With DFT-r2SCAN, we obtain for Ti4IrZn (P4/mmm) an ω_p of 3.58 eV, a r.m.s. Fermi speed of 3.47 ×10⁵ m/s, a figure of merit ρ_0λ of 14.3 ×10⁻¹⁶ Ω m², a ħω_p,min of 2.25 eV, a largest principal plasma frequency of 4.08 eV and a best-axis ρλ of 11.0 ×10⁻¹⁶ Ω m².
Calculations on Ca3Ag4Al7 (C2/m) with DFT-r2SCAN yield an ω_p of 3.99 eV, a r.m.s. Fermi speed of 5.77 ×10⁵ m/s, a figure of merit ρ_0λ of 19.4 ×10⁻¹⁶ Ω m², a ħω_p,min of 3.26 eV, a largest principal plasma frequency of 4.99 eV and a best-axis ρλ of 13.5 ×10⁻¹⁶ Ω m².
Calculations on SrCr5S8 (Cm, monoclinic) with DFT-r2SCAN yield an ω_p of 0.49 eV, a r.m.s. Fermi speed of 0.88 ×10⁵ m/s, a figure of merit ρ_0λ of 202 ×10⁻¹⁶ Ω m², a ħω_p,min of 0.34 eV, a largest principal plasma frequency of 0.62 eV and a best-axis ρλ of 130 ×10⁻¹⁶ Ω m².
With DFT-r2SCAN, we obtain for MgAl2 (I4_1/amd, tetragonal) an ω_p of 8.71 eV, a r.m.s. Fermi speed of 11.6 ×10⁵ m/s, a figure of merit ρ_0λ of 7.87 ×10⁻¹⁶ Ω m², a ħω_p,min of 8.25 eV, a largest principal plasma frequency of 8.94 eV and a best-axis ρλ of 7.50 ×10⁻¹⁶ Ω m².